Simulation summary

Compound & Symmetry & System & Theory & Remark & Highest phonon wavenumber at q = 0 (without LO–TO splitting) [1/cm] \\
\hline
Ga2IClBr4 & P1 & - & HSE06+D3(BJ) & without LO-TO splitting & 270 \\
blue gold (AuIn₂) & - & biaxial ε_∥ = -0.5%, (110) plane & HSE & without LO-TO splitting & 120 \\
La₄SnGe₃ & Cm & ε_biax = -3% in the (010) plane, all other strains zero & PET-OMat-S (machine-learned potential) & without LO-TO splitting & 176 \\
Cs₂TlCl₃ & Immm & biaxial ε_∥ = -0.75%, (001) plane & PET-OMAD-S+D3(BJ) (machine-learned potential) & without LO-TO splitting & 144 \\